DFT results

1. gaseous Rh(MeCp)(cod), name: (1,5-cyclooctadiene)(methylcyclopentadienyl)rhodium: ωB97X-D3(BJ) zero-point energy E_ZP 8.110 eV
2. amorphous HfO2 with 6.7 OH/nm², reaction [C6H6N]* + MoO2Cl2 → Cl* + [C6H6N]MoO2Cl at a full inhibitor layer of aniline (bound by aniline + OH* → C6H6N* + H2O; 4.2 per nm²), supercell area of 1.19 nm²: r2SCAN+rVV10 (remark: not checked against measurements; one patch of a glass that a learned potential made) E(separated products) − E(separated reactants) -0.16 eV
3. bare tungsten(110), reaction [C4H10O3P]H* + MoO2Cl2 → [C4H10O3P]MoOCl2(OH)* at a full inhibitor layer of butylphosphonic acid (bound by BuPO3H2 → PC4H10O3* + ½ H2; 5.4 per nm²), surface cell area 1.48 nm², p = 10 Pa: transition-state theory on r2SCAN+rVV10 (remark: not checked against measurements; with estimated vibrations) log10(k_−1/s⁻¹) for the reverse step at 400 °C 10.6
4. V:Hf0.5Zr0.5O2, monoclinic P21/c, with V on 12.5% and compensating vacancies on 3.12% of the cation sites, no applied stress, one SQS realization with cell contents Zr14Hf13V4O64: r2SCAN+rVV10 effective coordination of V atoms 4.1, mean bond length around V 1.774 Å, effective coordination of Hf atoms 6.6, mean bond length around Hf 2.119 Å, effective coordination of Zr atoms 6.5, mean bond length around Zr 2.127 Å
5. gaseous CF2BrI, name: bromodifluoroiodomethane: binary-encounter-Bethe (BEB) theory on Hartree-Fock orbitals with an ωB97M-V threshold (remark: not checked against measurements) σ_max (total electron-impact ionization) 11.4 Å², E(σ_max) for electron-impact ionization 74 eV
6. gaseous Ir(EtCp)(CO), name: carbonyl(ethylcyclopentadienyl)iridium: binary-encounter-Bethe (BEB) theory on Hartree-Fock orbitals with an ωB97M-V threshold (remark: not checked against measurements; Hartree-Fock's electronic state may differ from DFT's; a ground state's spin is unsure) ⟨σ_ion v⟩ for Maxwellian electrons at kT_e = 2 eV 1.1e-15 m³/s, ⟨σ_ion v⟩ for Maxwellian electrons at kT_e = 3 eV 6.5e-15 m³/s, ⟨σ_ion v⟩ for Maxwellian electrons at kT_e = 5 eV 3.5e-14 m³/s, ⟨σ_ion v⟩ for Maxwellian electrons at kT_e = 10 eV 1.7e-13 m³/s
7. gas-phase reaction BiMe2(iPr) → BiMe2 + iPr: r2SCAN-D4//PBE0-D3(BJ) (remark: not checked against measurements) BDE at 298 K 166.1 kJ/mol
8. Zr (P6_3/mmc), O–vacancy complex, equilibrated vacancies, P_O2 = 1 bar, provided no compound phase forms: RPBE on rescaled r2SCAN geometries (remark: not checked against measurements; a site further from the vacancy may bind it more; beyond the dilute limit, so only a formal value) log₁₀ solubility of O (O/host atomic ratio) at 100 °C 37.6, log₁₀ solubility of O (O/host atomic ratio) at 400 °C 19.2, log₁₀ solubility of O (O/host atomic ratio) at 800 °C 10.7
9. zinc-blende GaAs (F-43m), vacancy of Ga, net spin 2 μB at charge -1 and 1 μB at charge -2: HSE06 (remark: such values missed their lab check) 1D effective phonon energy ħΩ, charge -1, -1/-2 CCD 10 meV, relaxation energy in charge state -2, from the equilibrium geometry of charge state -1 0.18 eV, Huang–Rhys factor S for relaxation in charge state -2 from the geometry of charge state -1 13, 1D effective phonon energy ħΩ, charge -2, -1/-2 CCD 13 meV, 0 K emission peak width (FWHM) for capture of a CBM electron by the -1 charge state 0.12 eV
10. post-reaction complex of the ligand exchange RhCl3 + AlH(CH3)2 → RhHCl2 + Al(CH3)2Cl in the gas phase, multiplicity = 1: ωB97X-D3(BJ) r(Rh–Al) for the extra bond linking the two reactants 2.48 Å, MBO of the extra Rh–Al bond between the two reactants 0.32, r(Rh–C) for the extra bond linking the two reactants 2.04 Å, MBO of the extra Rh–C bond between the two reactants 0.94, r(Cl–Al) for the extra bond linking the two reactants 2.19 Å, MBO of the extra Cl–Al bond between the two reactants 0.76
11. elementary step SiClOH* + * → OH* + SiCl* on tetragonal MoSi2(112) with Si termination: rev-vdW-DF2 (remark: not checked against measurements; the surface itself rearranges) reaction energy at infinite separation of the adsorbed species -0.17 eV
12. gas-phase dissociation Hf(SiMe3)Cl3⁺ → Hf(SiMe3)Cl2⁺ (rearranged) + Cl: ωB97M-V//ωB97X-D3(BJ) (remark: not checked against measurements) fragmentation energy at 0 K 3.62 eV
13. gaseous InH2(OH2), name: aquadihydridoindium: binary-encounter-Bethe (BEB) theory on Hartree-Fock orbitals with an ωB97M-V threshold (remark: not checked against measurements) σ_ion (total, electron impact, 50 eV) 7.34 Å², σ_ion (total, electron impact, 70 eV) 7.64 Å², σ_ion (total, electron impact, 100 eV) 7.40 Å², σ_ion (total, electron impact, 200 eV) 6.02 Å², σ_ion (total, electron impact, 500 eV) 3.70 Å², σ_ion (total, electron impact, 1000 eV) 2.30 Å²
14. Ru on W's site in amorphous W4N, mean over sites: PBEsol on r2SCAN geometries (remark: not checked against measurements; a learned potential made the glass) E_sub with μ_Ru and μ_W set to the bulk elements -0.14 eV
15. wurtzite BeO, beryllium monovacancy (VBe), ground-state configuration in each charge state: HSEsol (remark: not checked against measurements) lowest diagonal component of the elastic dipole tensor in its principal axes, for charge state -1 and a Fermi level at the valence band edge (positive if it swells the crystal) -4.4 eV, P_2 (principal elastic dipole components ordered P_1 ≤ P_2 ≤ P_3, positive = expansive), q = -1, E_F = E_VBM 8.9 eV, largest principal value of the elastic dipole tensor in charge state -1 with the Fermi level at the VBM (positive for lattice expansion) 8.9 eV
16. interstitial F in amorphous In-Ga-Zn oxide (In:Ga:Zn = 2:1:3), at a site where it rests at charge -1 as a fluoride ion, with F bonded to Zn at 2.13 Å, Zn at 2.21 Å, In at 2.21 Å, Fermi level at the conduction band minimum, against ½F2: HSE06 (remark: a learned potential made the glass; not checked against measurements; one site in one model) energy of formation for charge state -1 -3.15 eV
17. post-reaction complex of the ligand exchange Nb(CH3O)5 + SiH2Cl2 → Nb(CH3O)4Cl + SiH2ClOCH3 in the gas phase, multiplicity = 1: ωB97X-D3(BJ) entropy relative to the separated reactants at 298 K and 1 bar -200.6 J/(mol K), r(O–Si) for the extra bond linking the two reactants 1.92 Å, MBO of the extra O–Si bond between the two reactants 0.50, Hirshfeld charge of the first reactant fragment 0.36 e
18. Si dangling bond (backed by three Si) near the interface of HfO2/nitrided SiO2 on Si(001), interface 4 (lower Si(001) face in contact with SiO2), 0.5 Å into the Si: HISS (remark: one site in one model; the same calculation in HSE06 failed its lab check) trap energy E_T − E_V for the +1/0 transition, referenced to the Si valence band 0.09 eV, trap energy E_T − E_V for the 0/-1 transition, referenced to the Si valence band 1.25 eV
19. amorphous InGaZnO4 with 6.9 OH groups/nm², Mo atom (in ClMoO2; bonded to 2 O and Cl, and to O of the surface) of reacted MoO2Cl2 (split into ClMoO2 (on O) and Cl (on Ga)), 0.86 nm⁻² coverage: r2SCAN on r2SCAN+rVV10 geometries (remark: one small patch, and a learned potential made the glass; the surface is metastable, as it has a lower form; other products may be lower; less sure, as electrons probably drifted into a level that the hole pulls down) Bader charge on Mo in the core-hole state, including the charge of the hole 2.26 e, Bader electrons gained by the adsorbate upon core-hole creation (overestimates the charge transfer) 0.49
20. the reaction Al(CH3CH(CH2)CH3)3* + IrCl(CO)3* → Al(CH3CH(CH2)CH3)3Cl* + Ir(CO)3* on Al/Ir-terminated IrAl(110): rev-vdW-DF2 (remark: this method puts whole depositions too far uphill; a bond is so stretched that an adsorbate may be little more than its pieces) reaction energy at infinite separation of the adsorbed species -0.38 eV
21. the gas-phase dissociation SnMe2F⁺ → SnMeF + CH3⁺: ωB97M-V//ωB97X-D3(BJ) (remark: not checked against measurements) fragmentation energy at 0 K 3.98 eV
22. hexagonal ZnO (layered, sheets fixed flat) with an average Mg cation-site occupancy of 50% and the dopants in successively filled adjacent layers perpendicular to c, σ = 0, Zn24Mg24O48 supercell: HSE06 on r2SCAN+rVV10 geometries (remark: not checked against measurements) energy referenced to the wurtzite polymorph 27.1 meV per formula unit
23. CH3CH(CH3)CH(CH3)CH3* → CH3CH(CH3)C(CH3)CH3* + H* on Ru(10-15): rev-vdW-DF2 length of the breaking C-H bond in the transition state 1.46 Å, magnitude of the TS imaginary frequency with the slab atoms held fixed 736 cm⁻¹, Bader charge on the adsorbate in the transition state (net) -0.03 e, zero-point energy correction to the forward activation energy -0.19 eV
24. Ir (Fm-3m), substitutional titanium (TiIr): RPBE on r2SCAN geometries (remark: not checked against measurements) solution energy of Ti relative to bulk Ti -2.73 eV